First-principles data

## AlOs (space group Pm-3m), vacancy-mediated migration of W, Al-site substitutional–vacancy pair, vacancy also on the Al site
r2SCAN meta-GGA results
Bader charge on W at the saddle point: 1.01 e
W magnetic moment at the saddle point: 0 μB
defect relaxation volume in the saddle-point configuration: 4.7 Å3
shortest W-Os interatomic distance at the saddle point: 2.40 angstrom

## TiSi2 (space group Cmcm), W migration by the vacancy mechanism, on Ti's site, paired with a vacancy of Ti, axes a < c < b
r2SCAN meta-GGA results
Bader charge on W at the saddle point: 0.28 e
W magnetic moment at the saddle point: 0 μB
defect relaxation volume in the saddle-point configuration: 9.0 Å3
shortest W-Si interatomic distance at the saddle point: 2.57 angstrom

## clean W(110), surface W atom (bonded to 10 W, and to O of the adsorbate; 0.1 Å above the adsorbate-free surface's top heavy atom; one of 2 alike) beside intact adsorbed W(CO)6, areal coverage of 0.88 per square nanometer
r2SCAN on r2SCAN+rVV10 geometries results
remark: partly dissociated, with a bond stretched by over 18%; at best metastable, as a reacted form is lower
atoms-in-molecules (AIM) charge on W in the ground state: 0.19 e
W Bader charge (core-hole state, incl. hole charge): -0.35 e

## one W interstitial in porous carbon-doped oxide (SiCOH) with a methyl-to-Si ratio of 2/3, q = 0, cell-to-cell mean
r2SCAN meta-GGA results
remark: the glass is a bond-switching model; a saddle is unconfirmed; charge or spin leaves the guest in some cells; an electronic state is unsure
Bader charge of W at the transition state of migration: 1.30 e
total spin moment at the transition state (TS) of the hop: 1.3 μB
NN distance of W (migration transition state, TS): 1.68 angstrom
strain energy of the amorphous host at the migration saddle point: 11.53 eV